DFT results

Formula  Symmetry  System  Functional  Remark  Result
tetragonal zirconium oxide  -  point defect Li(Zr)  r2SCAN with HSE06 band edges  -  transition level above valence band (+2/-1) 1.26 eV; transition level below conduction band (+2/-1) 4.44 eV; transition level above valence band (-1/-3) 1.70 eV; transition level below conduction band (-1/-3) 4.01 eV
DyMoB4 (010)  #55  terminated by B over B and Dy  r2SCAN  4f levels left out  tensile surface stress averaged over directions -0.5 N/m
Hg2CdSeS2 (110)  #36  terminated by HgCdSeS over Hg2S2, from the bulk band edges  HSE06  -  ionization energy 6.08 eV
Cu2CdSiTeSe3  #8  point defect P(Si), in the growth that favours it most  r2SCAN with HSE06 band edges  -  formation energy with Fermi level in mid gap 1.67 eV